RbGaSbH (P3m1), (11-20) surface, 8.7 Å film
functional: HSE06
electron affinity: 2.40 eV

tetragonal Mg₅PdIn (P4/mmm), Cd atom occupying an In lattice site, 1 in 4
functional: HSE06
substitution energy: 0.29 eV

(101̄0) hexagonal TiCu₃Al₂ surface (P6₃/mmc), 3.5 Å film
functional: r²SCAN+rVV10
density of states within about 0.2 eV of the Fermi level: 0.727 states/eV per atom

RbKCaH4 (I4mm), neutral K vacancy, 35-atom cell, from the pure elements
functional: PBEsol
defect formation energy: 3.24 eV

monoclinic Ca₃Pd₇Ag₂ (C2/m)
functional: MGGAC
density of states within about 0.4 eV of the Fermi level: 0.424 states/eV per atom

SrYAu2Zn2 (P-3m1), (11-20) surface, 6.8 Å film
functional: r2SCAN
remark: doubtful
density of states within about 0.2 eV of the Fermi level: 0.833 states/eV per atom

rhombohedral Zr₂TaSe₆ (R3̄), 2D sheet, 1 layer
functional: HSE06+D3(BJ)
work function: 5.00 eV

hexagonal Zr₃Ti₂Pt₃ (P6₃/mcm), neutral Zr interstitial, 32-atom cell, from the pure elements
functional: LDA
remark: doubtful: it includes the strain energy of another functional's geometry
defect formation energy: 1.54 eV

orthorhombic Sc₃CoAl₅ (Amm2), neutral Co interstitial, 36-atom cell, from the pure elements
functional: r²SCAN+rVV10
defect formation energy: 0.86 eV

rhombohedral Hf₂ZnC (R3̄m), neutral Hf vacancy, 28-atom cell
functional: HSE06
density of states within about 0.4 eV of the Fermi level: 0.334 states/eV per atom

(0 0 1) orthorhombic PdAu₃In surface (Cmcm), 7.9 Å film
functional: MACE-MPA-0 (machine-learned potential)
surface energy: 0.94 J/m2

tetragonal TiPd (P4/mmm)
functional: HSE06
remark: doubtful: it includes the strain energy of another functional's geometry
energy of formation: -0.55 eV/atom

tetragonal Ba₂LaTi₂O₇ (I4/mmm), neutral Ba vacancy, 24-atom cell, from the pure elements
functional: LDA
remark: doubtful: it includes the strain energy of another functional's geometry
defect formation energy: 3.01 eV

Sc₂Te, (100)-oriented film, about 8 Å thick
functional: PBEsol
calculated band gap: 0.00 eV

Y4InSnC2 (P-6m2), neutral In interstitial, 32-atom cell, from the pure elements
functional: HSE06
remark: doubtful: it includes the strain energy of another functional's geometry
defect formation energy: -0.39 eV

orthorhombic Zr₂IBr₅ (Amm2), neutral I vacancy, 32-atom cell, from the pure elements
functional: rVV10
defect formation energy: 3.47 eV

monoclinic SrCa₂V₂O₈ (C2/m)
functional: PBEsol
mean electron mass: 1.99 m_e

Cs2Fe2I5Br (Cm)
functional: SCAN+rVV10
remark: doubtful
mean electron mass: 6.01 m_e

(0 0 1) monoclinic Sc₂Zr₂N₃ surface (C2/m), 10.9 Å film
functional: HSE06
remark: doubtful: it includes the strain energy of another functional's geometry
surface energy: 2.11 J/m2

(0 0 1) orthorhombic MnSbSe₂Br surface (Pnma), 12.7 Å film
functional: HSE06
remark: not the ground state
net moment: 1.00 μB/atom

(101̄0) trigonal La₂YO₃ surface (P3̄m1), 12.1 Å film
functional: BEEF-vdW
remark: doubtful: it includes the strain energy of another functional's geometry
surface energy: 1.06 J/m2

cubic HfZrV₄ (F4̄3m)
functional: LDA
density of states within about 0.4 eV of the Fermi level: 1.888 states/eV per atom

monoclinic KLa₂TaO₆ (C2/m), neutral K vacancy, 40-atom cell
functional: r2SCAN
mean outward shift of the defect site's first shell of neighbours: 0.014 Å
largest shift of a host atom: 0.416 Å

trigonal Nb₈CN₃ (P3̄m1), neutral C vacancy, 48-atom cell
functional: r2SCAN
density of states within about 0.4 eV of the Fermi level: 0.486 states/eV per atom